Si0.5Ge0.5(100), with OH on each dimer's Si and H on its Ge, on alternate sides of the row, etch step (*Ge)2(*GeH)Si(OH) + HF(g) → (*Ge)2(*GeH)SiF + H2O(g) (HF replacing OH), at the Si that starts bonded to O at 1.66, Ge at 2.39, Ge at 2.39 and Ge at 2.46 Å, whose 1.66 Å bond breaks, 1.22 nm² cell / HSE06-D3(BJ)//r²SCAN+rVV10 (remark: its k-points omit Γ, so the gap may be too wide; one random arrangement of the alloy) / lowest unoccupied level of the slab (after the step, with any gaseous product gone, relative to vacuum): -3.34 eV
bare silicon (001) surface with a 2×1 reconstruction, band of the torsion of SiH2 bonded to Si (mixed with the motion of the slab's own bonds; the lower in wavenumber of 2 such; one mode per cell) at the reacting site after the step Si2H6(g) → Si2H5* + H* (at the two atoms of one dimer (bare Si and bare Ge)), 2.4 nm² cell / rev-vdW-DF2 (remark: not checked against measurements; the product may have lower forms; less sure, as it couples to atoms that were held) / infrared intensity (per cell, field normal to the surface): 0.1 km/mol
reaction CH3C(O)CHC(CH2)O(a) → CH2C(O)CHC(CH2)O(a) + H(a) on PtSi(011), Si termination, b < a < c axis convention / harmonic transition-state theory on rev-vdW-DF2 (remark: this method missed its lab check on barriers; the barrier may be too low, as DFT didn't follow the whole path) / log10 of the forward rate constant in s⁻¹ (200 °C): 6.3 / log10 of the forward rate constant in s⁻¹ (300 °C): 7.3 / log10 of the forward rate constant in s⁻¹ (400 °C): 8.1 / log10 of the backward rate constant in s⁻¹ (300 °C, per site at unit coverages): 4.7
amorphous SiO2 with 4.1 OH per nm², reaction [CHO2]* + MoO2Cl2 → Cl* + [CHO2]MoO2Cl at a full inhibitor layer of HCOOH (bound by HCOOH + OH* → CHO2* + H2O; 4.1 per nm²), 1.45 nm² cell, gas at 10 Pa / transition-state theory on optB88-vdW//r²SCAN+rVV10 (remark: not checked against measurements; one patch of a glass that a learned potential made; the slab has a lower form; with estimated vibrations) / log10 of the rate constant of desorption of the gaseous product in s⁻¹ (400 °C): 13.1